Calculated properties

HSE06 hybrid DFT predicts that Cr substitutional at the Zr site of freestanding single-layer 1T-ZrSe2 (remark: such sites, shapes and spins missed their lab check) has a total spin moment, charge state -1 of 3 μB, a nearest-neighbor Cr–Se distance in charge state -1 of 2.60 Å and a Bader net charge on chromium in charge state -1 of 1.28 e. HSE06 hybrid DFT predicts that aluminum on the indium site with added hydrogen near the interface of a-HfO2 on a-In3GaZn2O8 (within non-crystalline In3GaZn2O8, 1.5 Å from interface no. 1) (remark: one site in one model) has a total spin magnetisation in charge state 0 of 1 μB and a maximum Hirshfeld spin moment on a single atom (O), charge state 0 of 0.35 μB. HSE06 hybrid DFT predicts that near-interface O vacancy in HfO2/Si(001) (6.6 Å from the lower Si(001) interface (interface 2) into the amorphous HfO2, bonded to 3 Hf atoms) (remark: one site in one model) has a total spin magnetisation in charge state 0 of 0.00 μB and a closest Hf–Hf distance across the vacancy at charge 0 of 3.27 Å. HSE06 hybrid DFT predicts that a C dangling bond (backed by three Si) near the interface of Al2O3 on 4H-SiC(0001) (1.1 Å into the 4H-SiC from interface 2, the C face, (000-1), of 4H-SiC against Al2O3) (remark: one site in one model) has a total spin magnetisation in charge state +1 of 0.00 μB, a distance from the C atom to its nearest bonded neighbor, Si, in the +1 charge state of 1.854 Å and an atomic charge of C in the intrinsic atomic orbital basis, charge state +1 of -0.60 e. HSE06 hybrid DFT predicts that oxygen vacancy near the a-Al2O3/a-InGaZnO4 interface (1.2 Å from interface 1 in a-Al2O3, coordinated by 2 Al and 1 Ga) (remark: one site in one model) has a total spin magnetisation in charge state +2 of 0.00 μB and a shortest interatomic distance across the vacant site, Al-Ga, for charge state q = +2 of 3.44 Å. HSE06 hybrid DFT gives interstitial hydrogen near the interface between Si3N4 and Si(001) (1.5 Å from interface 1 in a-Si3N4, bonded to 1 N for q = +1 and to 1 Si for q = -1) (remark: one site in one model) a total spin magnetisation in charge state -1 of 0.00 μB, a distance from the H atom to its nearest bonded neighbor, Si, in the -1 charge state of 1.5 Å and an atomic charge of H in the intrinsic atomic orbital basis, charge state -1 of -0.24 e. HSE06 hybrid DFT gives H adatom on free-standing monolayer 2H-MoSe2 (remark: the same atoms are lower as another defect; such sites, shapes and spins missed their lab check) a total spin moment, charge state +1 of 0.0 μB, a nearest-neighbor H–Se distance in charge state +1 of 1.47 Å, a H atom height h relative to the outer atomic plane of the sheet at charge +1 of 1.34 Å, a Bader net charge on hydrogen in charge state +1 of 0.01 e, a total spin moment, charge state 0 of 1 μB and a nearest-neighbor H–Se distance in charge state 0 of 1.52 Å. HSE06 hybrid DFT predicts that Mo-site Na in free-standing 2H-MoS2 single layer (remark: such sites, shapes and spins missed their lab check) has a total spin moment, charge state +1 of 0.0 μB, a nearest-neighbor Na–S distance in charge state +1 of 2.61 Å, a Bader net charge on sodium in charge state +1 of 0.81 e, a total spin moment, charge state 0 of 1 μB, a nearest-neighbor Na–S distance in charge state 0 of 2.59 Å and a Bader net charge on sodium in charge state 0 of 0.81 e. HSE06 hybrid DFT predicts that oxygen vacancy near the a-Al2O3/a-InGaZn4O7 interface (0.1 Å from interface 1 in a-Al2O3, coordinated by 2 Al and 2 Zn) (remark: one site in one model) has a total spin magnetisation in charge state +2 of 0.00 μB and a closest Zn–Zn distance across the vacancy at charge +2 of 3.00 Å. HSE06 hybrid DFT gives an O vacancy with 2 added H near the a-SiO2/a-InGaZnO4 interface (model 2) (within non-crystalline SiO2, 1.8 Å from interface no. 2) (remark: one site in one model) a total spin magnetisation in charge state +2 of 0.00 μB. HSE06+D3(BJ) gives an O vacancy in the near-interface region of amorphous SiO2 on a single MoS2 layer (1.8 Å deep in the a-SiO2 layer measured from interface 1, bonded to 2 Si) (remark: one site in one model) a total spin magnetisation in charge state 0 of 0.00 μB and a closest Si–Si distance across the vacancy at charge 0 of 2.35 Å. HSE06 hybrid DFT gives a Si dangling bond (backed by two Si and one Ge, a model of the Pb1 centre) near the interface of SiO2 on Si0.75Ge0.25(001) strained to Si (1.0 Å into the Si0.75Ge0.25 from interface 1) (remark: one site in one model) a total spin magnetisation in charge state +1 of 0.00 μB, a minimum bond length at the Si atom (Si–Si bond), charge state +1 of 2.284 Å and an atomic charge of Si in the intrinsic atomic orbital basis, charge state +1 of 0.15 e. HSE06 hybrid DFT gives a threefold-coordinated N with a dangling bond (bonded to three Ga) near the Al2SiO5/GaN(0001) interface (interface 2 (Al2SiO5 on N-polar GaN(000-1)), 1.2 Å into the GaN) (remark: one site in one model) a total spin magnetisation in charge state 0 of 1 μB, a distance from the N atom to its nearest bonded neighbor, Ga, in the 0 charge state of 1.922 Å, an atomic charge of N in the intrinsic atomic orbital basis, charge state 0 of -0.57 e and a maximum Hirshfeld spin moment on a single atom (N), charge state 0 of 0.76 μB. RPBE-D3(0) on r2SCAN+rVV10 geometries predicts that one O2 molecule on free-standing monolayer h-BN with a four-atom hole (one N and its three neighbours) whose 6 rim atoms are replaced by O (at the transition state for passing through) has a total spin magnetic moment of 2 μB. HSE06 hybrid DFT gives As substituting for In near the interface of Al2O3 with In-terminated InAs(001) (6.8 Å into the InAs from interface 1, the upper cation-terminated (001) face of InAs against Al2O3, at a site bonded to 4 As) (remark: one site in one model) a total spin magnetisation in charge state +2 of 0.00 μB, a minimum bond length at the As atom (As–As bond), charge state +2 of 2.475 Å and an atomic charge of As in the intrinsic atomic orbital basis, charge state +2 of 0.33 e. HSE06 hybrid DFT predicts that a V atom in place of W in an isolated WS2 monolayer (2H polytype) with both in-plane lattice constants expanded by 2% (remark: such sites, shapes and spins missed their lab check) has a total spin moment, charge state +1 of 0.0 μB, a nearest-neighbor V–S distance in charge state +1 of 2.36 Å, a total spin moment, charge state 0 of 1 μB, a nearest-neighbor V–S distance in charge state 0 of 2.38 Å, a Bader net charge on vanadium in charge state 0 of 1.46 e and a total spin moment, charge state -1 of 0.0 μB. HSE06 hybrid DFT predicts that an O vacancy near the a-Al2O3/c-In2O3(001) (bixbyite) interface (1.2 Å from interface 1 in a-Al2O3, coordinated by 2 Al and 1 In) (remark: one site in one model) has a total spin magnetisation in charge state +2 of 0.00 μB and a shortest interatomic distance across the vacant site, Al-In, for charge state q = +2 of 3.27 Å. HSE06 hybrid DFT predicts that H interstitial near the amorphous Al2O3/amorphous InGa3Zn2O8 interface (2.4 Å from interface 2 in a-Al2O3, bonded to 1 O for q = +1 and to 2 Al for q = -1) (remark: one site in one model) has a total spin magnetisation in charge state +1 of 0.00 μB, a distance from the H atom to its nearest bonded neighbor, O, in the +1 charge state of 1.026 Å and an atomic charge of H in the intrinsic atomic orbital basis, charge state +1 of 0.38 e. HSE06 hybrid DFT predicts that a missing As atom near the interface of Al2O3 on In0.5Ga0.5As(001) terminated by cations (site bound to 2 Ga and 2 In in In0.5Ga0.5As, 7.9 Å from interface 2, where its lower cation-terminated (001) face meets Al2O3) (remark: one site in one model) has a total spin magnetisation in charge state -2 of 1 μB, a shortest interatomic distance across the vacant site, Ga-In, for charge state q = -2 of 2.73 Å and a maximum Hirshfeld spin moment on a single atom (In), charge state -2 of 0.20 μB. HSE06 hybrid DFT gives C_S in free-standing puckered monolayer SnS (remark: such sites, shapes and spins missed their lab check) a total spin moment, charge state 0 of 0.0 μB, a nearest-neighbor C–S distance in charge state 0 of 1.82 Å, a Bader net charge on carbon in charge state 0 of -1.19 e, a total spin moment, charge state -1 of 1 μB, a nearest-neighbor C–Sn distance in charge state -1 of 2.18 Å and a Bader net charge on carbon in charge state -1 of -1.48 e. HSE06 hybrid DFT predicts that an O vacancy near the interface of amorphous Al2O3 on amorphous SiO2 (5.9 Å into the amorphous SiO2 from interface 1, at a site bonded to 2 Si) (remark: one site in one model) has a total spin magnetisation in charge state -1 of 1 μB, a closest Si–Si distance across the vacancy at charge -1 of 3.08 Å and a maximum Hirshfeld spin moment on a single atom (Si), charge state -1 of 0.43 μB. HSE06 hybrid DFT gives Br_Se defect in a free-standing InSe monolayer (remark: a carrier spreads over the cell; such sites, shapes and spins missed their lab check) a total spin moment, charge state 0 of 1 μB, a nearest-neighbor Br–In distance in charge state 0 of 2.83 Å and a Bader net charge on bromine in charge state 0 of -0.58 e. HSE06 hybrid DFT gives a Si dangling bond (backed by two Si and one O) with added H near the interface of La-doped HfO2/SiO2 on Si(001) (distance from interface 4 0.4 Å, within Si, underside (001) face adjoining SiO2) (remark: one site in one model) a total spin magnetisation in charge state 0 of 0.00 μB. HSE06 hybrid DFT gives an O vacancy with added F near the interface of amorphous HfO2 on amorphous InGaZn4O7 (5.4 Å into the amorphous HfO2 from interface 1) (remark: one site in one model) a total spin magnetisation in charge state +1 of 0.00 μB, a distance from the F atom to its nearest bonded neighbor, Hf, in the +1 charge state of 2.192 Å and an atomic charge of F in the intrinsic atomic orbital basis, charge state +1 of -0.48 e. HSE06 hybrid DFT predicts that nitrogen vacancy near the Al2O3/Al0.25Ga0.75N(0001) interface (interface 2: N-polar Al0.25Ga0.75N(000-1) against Al2O3, site 6.1 Å into Al0.25Ga0.75N with 1 Al and 3 Ga neighbours) (remark: one site in one model) has a total spin magnetisation in charge state +1 of 0.00 μB and a closest Ga–Ga distance across the vacancy at charge +1 of 3.13 Å. HSE06 hybrid DFT predicts that Mo-site Si in free-standing 2H-MoTe2 single layer (remark: may be a broken-symmetry spin state; such sites, shapes and spins missed their lab check) has a total spin moment, charge state -1 of 1 μB and a total spin moment, charge state -2 of 0.0 μB. HSE06 hybrid DFT gives an N vacancy near the interface of SiO2 on polar GaN surfaces (GaN (0001) Ga-face against SiO2, interface 1, 3.9 Å into GaN, site bonded to 4 Ga) (remark: one site in one model) a total spin magnetisation in charge state +1 of 0.00 μB and a closest Ga–Ga distance across the vacancy at charge +1 of 3.13 Å. HSE06 hybrid DFT predicts that an O vacancy near the interface of monoclinic HfO2(001) on amorphous SiO2 (0.5 Å into the monoclinic HfO2 from interface 2, at a site bonded to 2 Hf + 1 Si) (remark: one site in one model) has a total spin magnetisation in charge state -1 of 1 μB, a shortest interatomic distance across the vacant site, Si-Hf, for charge state q = -1 of 2.75 Å and a maximum Hirshfeld spin moment on a single atom (Hf), charge state -1 of 0.42 μB. HSE06-D3(BJ) on r2SCAN+rVV10 geometries predicts that free-standing graphene with a single C vacancy (in a periodic sheet of 71 atoms) has a total spin magnetic moment of 2 μB. HSE06 hybrid DFT gives Fe interstitial impurity inside a free-standing octahedral (1T) SnS2 monolayer (remark: the same atoms are lower as another defect; may be a broken-symmetry spin state; such sites, shapes and spins missed their lab check) a total spin moment, charge state 0 of 2 μB. HSE06 hybrid DFT gives an O vacancy with added H near the interface of Si4O5N2 on Si(001) (0.3 Å into the amorphous Si4O5N2 from interface 1) (remark: one site in one model) a total spin magnetisation in charge state +1 of 0.00 μB, a distance from the H atom to its nearest bonded neighbor, Si, in the +1 charge state of 1.505 Å and an atomic charge of H in the intrinsic atomic orbital basis, charge state +1 of -0.09 e. HSE06 hybrid DFT gives substitutional Cl on the Se sublattice next to an adjacent V_Se in the same Se sublayer of unsupported monolayer 2H-WSe2 (remark: such sites, shapes and spins missed their lab check) a total spin moment, charge state +1 of 0.0 μB, a nearest-neighbor Cl–W distance in charge state +1 of 2.43 Å, a Bader net charge on chlorine in charge state +1 of -0.59 e, a total spin moment, charge state 0 of 1 μB, a nearest-neighbor Cl–W distance in charge state 0 of 2.45 Å and a Bader net charge on chlorine in charge state 0 of -0.60 e.